IrFeZn6 in Pmm2
functional: MACE-MPA-0 (machine-learned potential)
remark: not the ground state
ΔH_f: -0.07 eV/atom